crystal, space group, system, functional, result
α-MnTe, P6₃/mmc, -, Boltzmann equation in r²SCAN+rVV10, coherence fraction κ_C/(κ_P + κ_C) at 300 K from r2SCAN BTE calculations 8.00 %; mean relative spectral width of the phonon modes at 300 K from Boltzmann transport theory at the r²SCAN level 4.10 %
Be₂PN₃, Imm2, -, HSE, formation enthalpy -1.08 eV/atom
ordered CdAs₀.₅P₀.₅, Pca2₁, -, HSE, formation enthalpy -0.11 eV/atom
PbY₃Mn₄Te₂₀, Pmm2, -, r²SCAN+rVV10, volume per atom 31.6 Å³ per atom
Mg8Cu2AgIn3, Cmmm, -, r²SCAN, formation enthalpy -0.02 eV/atom
TlGeS, P3̄m1, -, r²SCAN+rVV10, bulk elastic modulus 28 GPa
(NO)F·4HF, Cc, -, r²SCAN+rVV10, magnetic moment per atom 0.00 μB/atom
NaCl-type NdO, -, -, r²SCAN+rVV10, ρ_calc 8.46 g/cm³; density of states at the Fermi energy 0.38 per eV per atom
ordered Hg₀.₅Cd₀.₂₅Zn₀.₂₅Se₀.₂₅S₀.₇₅, Pmm2, -, HSE, calculated band-gap energy 0.96 eV
Fe2Cu, I4/mmm, -, r²SCAN, volume per atom 11.9 Å³ per atom
Rb₃Y₂ScSe₃S₃, C2/m, -, r²SCAN, shear modulus G 28 GPa; E-modulus 68 GPa
(C₂H₆)(CH₄)(HCl)₂(PCl₂F), P1, (112) facet, r²SCAN+rVV10, surface energy σ 0.09 J/m²